Formula & Symmetry & System & Functional & C$_Q$(⁶⁹Ga) [MHz] & net unpaired spin inside the atomic Voronoi polyhedron [electrons] \\
\hline
wurtzite GaN & P63mc & Ca on Ga's site next to Cd on Ga's site, charge -1, spin 1/2, about Cs symmetry, nucleus: Ga with 4 N at 1.94 to 1.96 Å, 3.34 Å from the atom with the most spin & DD-PBE0 on HSE06 geometries & 3.99 & -0.002 \\